[PBEsol] Zr4HfVN6 [C2/m] (remark: without LO-TO splitting): maximum zone-center phonon frequency (no LO-TO splitting) = 764 cm-1
[mTASK] magnesium sesquicarbide [No. 58], external pressure of 6 GPa: onset energy of strong light absorption (abs. coeff. 10/μm) = 4.022 eV, optical reflectivity at a wavelength of 589 nm = 16.03 %, n at 589 nm = 2.335, extinction coefficient k at 589 nm = 0.000, n at 193 nm = 1.604, extinction coefficient k at 193 nm = 1.824
[N12] Sr2AuP [No. 160], same cell size and shape as Ba2AuP: bulk modulus = 15 GPa
[MACE-MPA-0 (machine-learned potential)] BePb2SnTe4 [No. 10]: volume = 31.0 Å3/atom